First-principles data

Co2ZrP2 in P-3m1, no. 164 | DFT (PBEsol) | in-plane ρ0 × λ (⊥ c) 10.92 10⁻¹⁶ Ω m² | product of resistivity and electron mean free path along the c direction 8.834 10⁻¹⁶ Ω m² | Poisson's ratio (Voigt–Reuss–Hill average) 0.302 | longitudinal wave velocity of the polycrystalline aggregate 6.852 km s⁻¹ | aggregate shear-wave velocity VS 3.648 km s⁻¹ | ΘD (elastic) 507.4 K
V2Zn2C in R-3m | DFT (PBEsol) | in-plane ρ0 × λ (⊥ c) 14.54 10⁻¹⁶ Ω m² | product of resistivity and electron mean free path along the c direction 16.48 10⁻¹⁶ Ω m² | Poisson's ratio (Voigt–Reuss–Hill average) 0.331 | longitudinal wave velocity of the polycrystalline aggregate 5.576 km s⁻¹ | aggregate shear-wave velocity VS 2.802 km s⁻¹ | ΘD (elastic) 406.8 K
Ga2Au2YSr in P-3m1, no. 164 | DFT (PBEsol) | in-plane ρ0 × λ (⊥ c) 15.74 10⁻¹⁶ Ω m² | product of resistivity and electron mean free path along the c direction 17.98 10⁻¹⁶ Ω m² | Poisson's ratio (Voigt–Reuss–Hill average) 0.270 | longitudinal wave velocity of the polycrystalline aggregate 3.647 km s⁻¹ | aggregate shear-wave velocity VS 2.047 km s⁻¹ | ΘD (elastic) 241.2 K
Zn3Ga in R-3m | DFT (r2SCAN) | in-plane ρ0 × λ (⊥ c) 6.221 10⁻¹⁶ Ω m² | product of resistivity and electron mean free path along the c direction 9.594 10⁻¹⁶ Ω m²
CuCdBaAs2 in I-4m2, no. 119 | DFT (PBEsol) | in-plane ρ0 × λ (⊥ c) 22.89 10⁻¹⁶ Ω m² | product of resistivity and electron mean free path along the c direction 16.71 10⁻¹⁶ Ω m² | Poisson's ratio (Voigt–Reuss–Hill average) 0.324 | longitudinal wave velocity of the polycrystalline aggregate 3.617 km s⁻¹ | aggregate shear-wave velocity VS 1.847 km s⁻¹ | ΘD (elastic) 218.4 K
Ba2SiAl in R3m, no. 160 | DFT (r2SCAN) | in-plane ρ0 × λ (⊥ c) 16.59 10⁻¹⁶ Ω m² | product of resistivity and electron mean free path along the c direction 42.88 10⁻¹⁶ Ω m²
fluorite-type CoSi2, +1% biaxial strain in the (001) plane | DFT (PBEsol) | in-plane ρ0 × λ (⊥ c) 9.102 10⁻¹⁶ Ω m² | product of resistivity and electron mean free path along the c direction 9.607 10⁻¹⁶ Ω m² | strain-induced change in total energy 1.829 meV/atom | avg. in-plane stress (+ = tension) 2.328 GPa
α-Ta, -0.5% biaxial strain in the (111) plane | DFT (LDA) | in-plane ρ0 × λ (⊥ c) 4.161 10⁻¹⁶ Ω m² | product of resistivity and electron mean free path along the c direction 4.120 10⁻¹⁶ Ω m² | strain-induced change in total energy 0.613 meV/atom | avg. in-plane stress (+ = tension) -1.399 GPa
TaZnGe2 in P4/mmm | DFT (PBEsol) | in-plane ρ0 × λ (⊥ c) 8.270 10⁻¹⁶ Ω m² | product of resistivity and electron mean free path along the c direction 9.361 10⁻¹⁶ Ω m²
AgCu3 in I4/mmm, no. 139 | DFT (PBEsol) | in-plane ρ0 × λ (⊥ c) 7.347 10⁻¹⁶ Ω m² | product of resistivity and electron mean free path along the c direction 7.089 10⁻¹⁶ Ω m²
Ag2MgSr in R-3m, no. 166 | DFT (r2SCAN) | in-plane ρ0 × λ (⊥ c) 10.67 10⁻¹⁶ Ω m² | product of resistivity and electron mean free path along the c direction 23.97 10⁻¹⁶ Ω m²